DFT results

compound & symmetry & system & theory & remark & result \\
\hline
clean (111) facet of Cu & - & reaction [C4H9S]* + AlMe2(OiPr) → Me* + [C4H9S]AlMe(OiPr) (AlMe2(OiPr) = isopropoxodimethylaluminium) at a full inhibitor layer of butanethiol (bound by BuSH → C4H9S* + ½ H2; 6.1 per nm²), less one molecule per cell,, 1.48 nm² slab cell, gas phase at 10 Pa & transition-state theory on rev-vdW-DF2//r2SCAN+rVV10 & not checked against measurements; an unconfirmed saddle; with estimated vibrations & kB T² d ln k/dT for the reaction from the adsorbed state at 250 °C 0.99 eV; log10 of the surface reaction rate constant relative to the adsorbed state, k in s⁻¹, T = 250 °C 3.5; base-10 logarithm of the reverse rate coefficient in s⁻¹ at 250 °C 11.4; log10 of the reactive uptake coefficient at 250 °C -9.7 \\
shorted MIM capacitor with a wurtzite Al0.67Sc0.33N(0001) dielectric and Al(111) electrodes & - & 8 cation planes thick, ordered alloy with zigzag chains of the rarer cation, fcc Al strained to fit the film, abrupt single-domain model, with 1 N added for each outermost cation at its top interface & TASK on r2SCAN+rVV10 geometries & not checked against measurements; an electrode reconstructed; a band edge is near the Fermi level in r2SCAN+rVV10, so carriers may spill into the film & ferroelectric modulation of the two-interface mean electron barrier (P↑ minus P↓) -1.05 eV \\
the gas-phase dissociation GeHMeCl2 → GeHCl2 + CH3 & - & - & r2SCAN-D4//ωB97X-D3(BJ) & not checked against measurements & bond dissociation energy (BDE) at 0 K 3.09 eV \\
outward diffusion of N at the ferromagnetic Co(0001) surface & - & 2.1 N atoms/nm², from the lowest-energy site at a depth of 2.15–4.3 Å to the lowest-energy site within 2.15 Å below the surface & BEEF-vdW on rescaled rev-vdW-DF2 geometries & - & effective barrier for the overall process, ZPE not included 1.43 eV \\
monoclinic IGZO & #10 & Tc-for-Ga substitution, ordered cation arrangement, net magnetization 2 μB (q = +2), 3 μB (q = +1) & DD-r2SCAN & - & ε(2+/+) − Ev 2.43 eV; Ec − ε(2+/+) 1.65 eV \\
gas-phase dissociation AsCl2(SMe) → AsCl(SMe) + Cl & - & - & ωB97M-V//ωB97X-D3(BJ) & not checked against measurements & bond dissociation energy (BDE) at 0 K 3.20 eV \\
monoclinic HfO2 & P21/c & C on O's site next to C on O's site, charge -1, spin 1/2, on the O site with 4 Hf at a mean 2.20 Å and the O site with 3 Hf at a mean 2.08 Å, about C1 symmetry, nucleus: O with 3 Hf at 2.02 to 2.14 Å, 2.97 Å from the atom with the most spin & HSE06 & - & net p-electron spin within the atom's projector augmented-wave sphere 0.014 electrons \\
O(2×1)/Mo(110) with threefold-hollow adsorption at θ_O = 0.5 & - & surface Mo atom (bonded to O and 10 Mo, and to N of the adsorbate; 1.0 Å below the adsorbate-free surface's top heavy atom) beside intact adsorbed HNMe2, θ = 0.89 nm⁻² & r2SCAN on r2SCAN+rVV10 geometries & - & Bader effective charge of molybdenum in the ground state 0.56 e; net Bader charge of the core-ionized molybdenum atom, core-hole charge included 0.12 e \\
layered hexagonal (held flat) GaN with Y on 8.33% of the cation sites & - & stress-free, one quasi-random Ga44Y4N48 cell & r2SCAN+rVV10 & - & cell volume per cation 23.07 Å3; c/a ratio 1.400 \\
GaN (wurtzite), Ca content 12.5% and Hf content 12.5% of cation sites & - & cell and ions relaxed to zero stress, one Ga36Ca6Hf6N48 SQS cell, single ferroelectric domain & r2SCAN & not checked against measurements & elastic stiffness C11 269 GPa; elastic stiffness C12 128 GPa; elastic stiffness C13 107 GPa; elastic stiffness C33 249 GPa; elastic stiffness C44 74 GPa \\
H⁺ attached to O at the 180° (010) DW in polar o-phase HfO2 (Pca2_1) & - & defect of charge +1 at the 3-coordinated O site (0.25, 0.75, 0.25) in paraelectric parent coordinates, one per 53 Å² of wall, tetragonal pattern unreversed, polar layers unshifted & PBEsol on r2SCAN+rVV10 geometries & not checked against measurements; the proton changes its anion as the wall passes; uncorrected for its images' field, which can attract the wall & defect energy offset between the two domains, magnitude 0.008 eV \\
Pt & Fm-3m & substitutional Zn (Zn_Pt) & RPBE & the same calculation in PBEsol missed its lab check & trace of the relaxation volume tensor -1.6 Å3; formation energy sensitivity to equibiaxial tensile strain in the (111) plane, ∂E_form/∂ε 18 meV/%; dE_f/dε (uniaxial stress ∥ [100], tensile ε > 0) 4 meV/% \\
Ir(PF3)2 adsorbed on the Al/Ir-terminated IrAl(110) surface & - & - & r2SCAN+rVV10//rev-vdW-DF2 & the same calculation in rev-vdW-DF2 missed its lab check & energy of formation from Ir(s), HF(g), PH3(g) and H2(g) -5.92 eV \\
gas-phase dissociative electron attachment e⁻ + Si(NH2)(NMe2) → Si(NH2)⁻ + NMe2 & - & - & ωB97M-V//ωB97X-D3(BJ) & not checked against measurements; a ground state's spin is unsure & thermodynamic threshold energy at 0 K 3.85 eV \\
lithium–cadmium neutral-atom pair in isolation & - & lowest potential curve found, separated-atom asymptote set to zero & scalar-relativistic ωB97M-V & not checked against measurements & interaction energy at a separation of 0.1 Å 9665.1 eV; interaction energy at a separation of 0.125 Å 6659.3 eV; interaction energy at a separation of 0.15 Å 4837.8 eV; interaction energy at a separation of 0.2 Å 2867.1 eV; interaction energy at a separation of 0.25 Å 1854.9 eV; interaction energy at a separation of 0.3 Å 1239.9 eV \\
amorphous In-Ga-Zn-O (In:Ga:Zn = 3:1:1) & - & O atom (neighbours Zn at 1.92 Å (which has 4 O), Zn at 1.97 Å (5 O), Zn at 1.98 Å (5 O), In at 2.13 Å (6 O)), defect-free quenched model 3 in its rearranged, lower-energy state, convolved with a 1 eV broadening function, energy axis calibrated on the observed ZnO peak & LAK with a full core hole on r2SCAN geometries & not checked against measurements; a learned potential made the glass & σ_peak (O K-edge absorption, 1st of 2 peaks) 1.31 Mb; maximum cross-section σ_max of O K-edge absorption peak 2 of 2 0.66 Mb \\
single Pb adatom on a free-standing pristine 1H-WS2 monolayer & - & - & rev-vdW-DF2 on r2SCAN+rVV10 geometries & not checked against measurements; assumes that the spin changes freely & penetration barrier through the sheet from the landing site 8.11 eV \\
gas-phase reaction [Ti(OH)4]2 → 2 Ti(OH)4 & - & - & a collision-limit estimate on PBE0-D3(BJ) & not checked against measurements & log₁₀ of the upper-bound high-pressure-limit rate coefficient in s⁻¹ at 200 °C 11.0; log₁₀ of the upper-bound high-pressure-limit rate coefficient in s⁻¹ at 300 °C 12.5 \\
benzotriazole adsorbed on α-quartz SiO2(0001) with 9.7 geminal silanols per nm² & - & coverage 0.70 per nm², intact & rev-vdW-DF2//r2SCAN+rVV10 & the same calculation in r2SCAN+rVV10 missed its lab check & adsorbate binding energy Eb (more negative = stronger binding) -0.74 eV \\
oxidative attack of H2O2 on the Si–Si bond of the SiGe model cluster SiH2(OH)-Si(SiH3)(GeH3)2 in aqueous solution & - & 3 extra explicit H2O, [etchant] = 1 M, multistep oxidation, not the lowest path found & LC-ωPBE-D3(BJ)/SMD//B3LYP-D4 & this method missed its lab check & Gibbs free energy barrier at 25 °C (largest rise from the reactants or any preceding minimum) 109.8 kJ mol⁻¹ \\
organosilicate glass (SiCOH) with two methyl groups to three Si (modelled as Si27C18O45H54) & - & one N2 molecule, at one cell's lowest site, centred 2.82 Å from the nearest atom of the undisturbed glass, closest contact N to H 2.68 Å, at rest & r2SCAN+rVV10 & the glass is a bond-switching model & net molecular charge (Bader) -0.01 e; molecular bond length d 1.112 Å; max. atomic displ. (host atoms) 0.17 Å; deformation energy of the glass 0.01 eV \\
the gas-phase reaction CoCp(CO) + Si(OH)(CH3)(OSiH3)2 → CoH(OSi(CH3)(OSiH3)2)Cp(CO) & - & second reactant: a molecular model of a silanol beside a methyl; surface modeled: a low-k organosilicate & ωB97X-D3(BJ) & - & Hirshfeld charge of the cobalt atom in the product 0.13 e \\
SiCl2F* dissociation to SiCl2* + F* on Si-terminated PtSi(011) (cell axes ordered b < a < c) & - & - & RPBE//rev-vdW-DF2 & not checked against measurements & energy change of the surface reaction, each species adsorbed on its own -0.08 eV \\
beta-Si3N4 & P63/m & O on N's site next to Si on N's site, charge -1, C1 symmetry, atom: the defect's O, with 2 Si as neighbours & PBEsol at r2SCAN's lattice & - & highest single-atom vibrational wavenumber with all other atoms frozen 927 cm⁻¹ \\